DFT results

rVV10 gives C16H12N8Se2 [P-1] a calculated smallest valence-to-conduction band gap at the same k-point of 1.849 eV.